We ran r2SCAN on Ru3B [Cmcm] and found that its nearest-neighbour Ru–B distance is 2.16 Å. When K2PbHgI6 [P1, #1] is calculated with r2SCAN+rVV10, the nearest-neighbour Hg–I distance is 2.83 Å, the nearest-neighbour Pb–I distance is 3.00 Å and the nearest-neighbour K–I distance is 3.43 Å. When Co9Te16 [P2/m, #10] is calculated with r2SCAN, the nearest-neighbour Co–Te distance is 2.53 Å. When Ti2IrZn2 [Cmmm] is calculated with r2SCAN, the dNN(Zn–Zn) is 2.39 Å, the nearest-neighbour Ir–Zn distance is 2.59 Å and the dNN(Ti–Ti) is 2.60 Å. We ran r2SCAN on Ce3Ag4Sn4 [Immm, #71] and found that its nearest-neighbour Ag–Sn distance is 2.77 Å, its nearest-neighbour Ce–Sn distance is 3.27 Å and its nearest-neighbour Ce–Ag distance is 3.33 Å. We ran r2SCAN+U on SrMnF6 [R-3, #148] and found that its nearest-neighbour Mn–F distance is 1.81 Å and its nearest-neighbour Sr–F distance is 2.45 Å. When Sr5ZnGa4 [P4/mmm, #123] is calculated with r2SCAN, the nearest-neighbour Sr–Ga distance is 3.35 Å and the nearest-neighbour Sr–Zn distance is 3.38 Å. We ran r2SCAN+rVV10 on Rb3Pa2S5Br2 [I4/mmm, #139] and found that its nearest-neighbour Pa–S distance is 2.62 Å, its nearest-neighbour Pa–Br distance is 2.93 Å, its nearest-neighbour Rb–Br distance is 3.42 Å and its nearest-neighbour Rb–S distance is 3.47 Å. When CuMg30VO32 [P4/mmm, #123] is calculated with r2SCAN+U, the nearest-neighbour Mg–O distance is 2.00 Å, the nearest-neighbour V–O distance is 2.06 Å and the nearest-neighbour Cu–O distance is 2.16 Å. When La2YS3 [P-3m1, #164] is calculated with r2SCAN, the nearest-neighbour Y–S distance is 2.79 Å and the nearest-neighbour La–S distance is 2.91 Å. We ran r2SCAN on SrLa2Ir9 [R-3m, #166] and found that its dNN(Ir–Ir) is 2.58 Å, its nearest-neighbour La–Ir distance is 3.12 Å and its nearest-neighbour Sr–Ir distance is 3.12 Å. We ran r2SCAN+rVV10 on CsTlB2I8 [R-3, #148] and found that its nearest-neighbour B–I distance is 2.24 Å, its nearest-neighbour Tl–I distance is 3.49 Å and its nearest-neighbour Cs–I distance is 3.92 Å. When Sr2ScVO6 [Fm-3m, #225] is calculated with r2SCAN, the nearest-neighbour V–O distance is 1.87 Å, the nearest-neighbour Sc–O distance is 2.07 Å and the nearest-neighbour Sr–O distance is 2.79 Å. We ran r2SCAN+rVV10 on Ba8Pt3S [R-3m, #166] and found that its nearest-neighbour Ba–Pt distance is 3.11 Å and its nearest-neighbour Ba–S distance is 3.15 Å. When Ca2BN2F [Pnma, #62] is calculated with r2SCAN, the nearest-neighbour B–N distance is 1.32 Å, the nearest-neighbour Ca–N distance is 2.33 Å and the nearest-neighbour Ca–F distance is 2.34 Å. When HfTcPtAl [F-43m, #216] is calculated with r2SCAN, the nearest-neighbour Hf–Pt distance is 2.74 Å, the nearest-neighbour Hf–Tc distance is 2.74 Å and the nearest-neighbour Tc–Al distance is 2.74 Å. We ran r2SCAN on BaMgIn2Al [I-4m2, #119] and found that its nearest-neighbour In–Al distance is 2.89 Å, its nearest-neighbour Mg–In distance is 2.89 Å and its nearest-neighbour Ba–In distance is 3.66 Å. When Ca2PtCu2 [Immm, #71] is calculated with r2SCAN, the dNN(Cu–Cu) is 2.47 Å, the nearest-neighbour Pt–Cu distance is 2.59 Å and the nearest-neighbour Ca–Cu distance is 2.98 Å. When K2CdHfSe4 [P2/m] is calculated with r2SCAN+rVV10, the nearest-neighbour Hf–Se distance is 2.70 Å, the nearest-neighbour Cd–Se distance is 2.78 Å and the nearest-neighbour K–Se distance is 3.15 Å. We ran r2SCAN on B2SO6 [Ibam, #72] and found that its nearest-neighbour B–O distance is 1.37 Å and its nearest-neighbour S–O distance is 1.48 Å. We ran r2SCAN on Ca3Au2Ga [P4/mmm, #123] and found that its nearest-neighbour Ca–Au distance is 3.11 Å and its nearest-neighbour Ca–Ga distance is 3.18 Å. When PrPt2B2C [I4/mmm, #139] is calculated with r2SCAN, the nearest-neighbour B–C distance is 1.48 Å, the nearest-neighbour Pt–B distance is 2.28 Å and the nearest-neighbour Pr–C distance is 2.73 Å. We ran r2SCAN on Rb2Ti(IO3)6 [R-3] and found that its nearest-neighbour I–O distance is 1.80 Å, its nearest-neighbour Ti–O distance is 1.95 Å and its nearest-neighbour Rb–O distance is 2.95 Å. When C16H21NOTi [P-1] is calculated with r2SCAN+rVV10, the nearest-neighbour H–C distance is 1.08 Å, the nearest-neighbour N–C distance is 1.36 Å, the dNN(C–C) is 1.38 Å, the nearest-neighbour C–O distance is 1.38 Å and the nearest-neighbour N–Ti distance is 1.99 Å.